Cd3ZnTe4 (space group I-42m), (110) surface, ending in Te over 2 Cd, from the bulk band edges
functional: HSE06
ionization energy: 5.70 eV

wurtzite GaN (space group P63mc), In on Ga's site next to a vacancy of N
functional: r2SCAN
lowest energy found at a separation of 3.23 Å relative to the nearest-neighbor pair (charge state +3): 0.01 eV
lowest energy found at a separation of 3.73 Å relative to the nearest-neighbor pair (charge state +3): 0.04 eV
lowest energy found at a separation of 3.74 Å relative to the nearest-neighbor pair (charge state +3): 0.06 eV
lowest energy found at a separation of 4.54 Å relative to the nearest-neighbor pair (charge state +3): 0.14 eV

Rb2BeF4 (space group Pnma, orthorhombic), (001) slab, Rb-terminated, with 2 F beneath, from the bulk band edges
functional: HSE06
ionization energy: 8.26 eV

Hg2CdSe2S (space group Cmc21, orthorhombic), (100) slab, HgSe-terminated, with CdS beneath
functional: r²SCAN+rVV10
surface energy σ: 0.28 J/m²